Calculated properties

Within PET-MAD-S 1.6 (machine-learned potential), ordered Na₀.₈Li₀.₂F [I4/mmm] ((001) plane strained biaxially by -1%) is found to have an energy relative to the unstrained cell of 0.994 meV/atom and a mean in-plane stress, positive in tension of -1.424 GPa.
Within GW (G₀W₀@PBEsol), WMoSSe₃ [Cm] is found to have a computed band gap of 1.16 eV.
WC-type MoN [P-6m2] was studied in vdW-DF-cx, where its density of states within about 0.2 eV of the Fermi level equals 0.542 states/eV per atom and its mean Fermi velocity equals 6.316 10⁵ m/s.
Within PW91, TiC₂O₆ [C222] is found to have a mean electron mass of 1.97 electron masses.
Within PET-MAD-S 1.6 (machine-learned potential), B₂Al₅P₂As₅ [R3m] is found to have a bulk modulus of 83 GPa.
Within r2SCAN, K₂TaNbO₆ [R3m] ((112̄0) plane strained biaxially by -1.5%) is found to have a volume of 12.6 Å³ per atom.
Cd7SSe6 [Imm2] was studied in PBEsol, where its density equals 5.531 g/cm³, its mean distance to the nearest neighbour equals 2.605 Å, its lattice constant a equals 4.285 Å, its lattice constant b equals 29.98 Å, its lattice constant c equals 6.043 Å and its mean distance from the Cd site to its 4 nearest neighbours equals 2.622 Å.
Within PBE, Y₂Sc₃N₅ [C2/m] (+3.6% shear deformation between [001] and [010]) is found to have a computed band gap of 0.00 eV.
La₂NiO₄ [Fmmm] (+4.5% shear deformation between [001] and [110]) was studied in r2SCAN, where its mean distance to the nearest neighbour equals 2.129 Å and its shortest distance from La to its first shell of neighbours equals 2.335 Å.
ordered AlP₀.₅Sb₀.₅ [R3m] was studied in PBE0@PBE, where its computed band gap equals 1.67 eV.
Within PBE, ThCr2Si2-type PrCo₂Si₂ ((001) plane strained biaxially by +1.6%) (remark: doubtful: the cells may be in different spin or electronic states, so their differences needn't come from the stated change) is found to have a density of states within about 0.2 eV of the Fermi level of 3.030 states/eV per atom, a spin polarisation near the Fermi level of 66.10 %, a largest spin moment on one atom of 1.826 μB, an energy relative to the unstrained cell of 56.57 meV/atom and a mean in-plane stress, positive in tension of 4.919 GPa.
Within PBE, ordered Si₀.₅Ge₀.₅ [P6̄m2] ((101̄0) plane strained biaxially by +2.4%, remaining dimensions unchanged) is found to have a mean distance to the nearest neighbour of 2.451 Å, a shortest distance from Si to its first shell of neighbours of 2.427 Å and a longest distance from Si to its first shell of neighbours of 2.493 Å.